CuAuAl2 in Pmm2, #25
functional: r2SCAN
resistivity times mean free path along worst axis: 13.6 ×10⁻¹⁶ Ω m²

SrLaTeSe in R3m
functional: r2SCAN+rVV10
resistivity times mean free path along worst axis: 28.1 ×10⁻¹⁶ Ω m²